Simulation summary

Calculations on a 2D sheet of VHfS4 [#10] (1-layer) with LDA (remark: doubtful) yield a cleavage energy Ecl of 0.31 J/m^2.

Calculations on a sheet of BiSbSe3 [R3m] (2 layers) with LDA yield a cleavage energy Ecl of 0.29 J/m^2.

With PET-OMat-S+D3(BJ) (machine-learned potential), we obtain for a 2D sheet of Sn2GeSe6 [#12] (2 layers thick) a cleavage energy Ecl of 0.40 J/m^2.

Calculations on a 2D sheet of 2H-GaS (2 layers thick) with PBE+D3(BJ) yield a cleavage energy Ecl of 0.29 J/m^2.

With r²SCAN+D4, we obtain for a 2D sheet of ordered BiSbSe1.5Te1.5 [#12] (2 layers thick) a cleavage energy Ecl of 0.26 J/m^2.

With LDA, we obtain for a 2D sheet of BiSbS3 [#12] (1-layer) a cleavage energy Ecl of 0.27 J/m^2.

Calculations on a 2D sheet of CdSn5O6 [#25] (1-layer) with r²SCAN+D3(BJ) yield a cleavage energy Ecl of 0.55 J/m^2.

With PBE+D3(BJ), we obtain for a 2D sheet of Bi2SeTe2 [#160] (2 layers thick) a cleavage energy Ecl of 0.48 J/m^2.